alpha-SrSiO3 (space group C2/c, #15), lutetium-for-strontium substitution (site 2 of 2), site fraction 1/6 by GAM (remark: doubtful: it includes the strain energy of another functional's geometry) => energy of substitution 2.53 eV
NbIrPb (space group F-43m) by SevenNet-0 (machine-learned potential) => Hill-averaged shear modulus GH 19.99 GPa, Young's modulus (Voigt–Reuss–Hill average) 57.26 GPa, C11 178.9 GPa, C12 122.5 GPa, C44 15.85 GPa, Poisson's ratio (Voigt–Reuss–Hill average) 0.432
RhSn2 (space group I4/mcm), Bi substituting for Sn, 1 in 16 by mBEEF (remark: doubtful: it includes the strain energy of another functional's geometry) => energy of substitution 0.69 eV
monoclinic Ti3HfMg2O10 (space group Cm, #8), neutral titanium vacancy defect (site 3 of 3), calculated in a cell of 48 atoms by DFT-PBEsol => net spin magnetic moment per cell 0.000 μ_B, largest single-site spin moment (m_max) 0.553 μ_B
orthorhombic VLaSrO4 (space group Cmcm, #63) by PBEsol+DMFT => largest local d moment surviving at long times in the paramagnet 1.833 μ_B, maximum equal-time d-shell moment 2.117 μ_B
orthorhombic Ru6Ti5Sb (space group Immm, #71) by SevenNet-l3i5 (machine-learned potential) => volume 15.0 Å3/atom
orthorhombic Cu4Pt2TaTi (space group Pmm2, #25) by PET-OMat-S (machine-learned potential) => volume 14.1 Å3/atom
tetragonal Pd6FeY (space group P4/mmm, #123), neutral iron vacancy defect, calculated in a cell of 32 atoms by DFT (r2SCAN) => density of electronic states g(E) within roughly 0.4 eV on either side of the Fermi level 0.719 states/eV per atom, spin polarization near the Fermi level -21.03 %, net spin magnetic moment per cell 13.89 μ_B, largest single-site spin moment (m_max) 3.659 μ_B
monoclinic Al5In2As5Sb2 (space group Cm, #8), gallium-for-indium substitution (site 2 of 2), site fraction 1/6 by OFR2 (remark: doubtful: it includes the strain energy of another functional's geometry) => energy of substitution -0.13 eV
SrZrO3 (space group C2/c), (010) surface, 10.0 Å film by optB88-vdW => valence band maximum below the vacuum level 4.42 eV
monoclinic Sn4Pb4S2TeSe5 (space group Pm, #6) by PET-MAD-S 1.6 (machine-learned potential) => isotropic aggregate VS 1.536 km/s, elastic Debye temperature θD 165.2 K
orthorhombic TlRbCsSb (space group Imm2, #44), (010) surface plane, film 6.2 angstroms in thickness by optB88-vdW => valence band maximum below the vacuum level 1.72 eV
hexagonal close-packed Al, cobalt on a lattice site, site fraction 1/36 by DFT (r2SCAN) => a 2.786 Å, lattice parameter c 4.652 Å, average nearest-neighbor distance at the 12-coordinate dopant site 2.731 Å, volume change per atom -2.065 %
trigonal K6O2Se (space group P-31m, #162), (11-20) surface plane, film 13.8 angstroms in thickness by HISS+SOC => theoretical Eg^dir 2.249 eV
orthorhombic Pt2RhB (space group Pmmn, #59) by DFT-PBEsol => volume 12.8 Å3/atom
monoclinic Sn2Nb2TeS5Se2 (space group Cm, #8) by rev-vdW-DF2 => theoretical E_gap 0.00 eV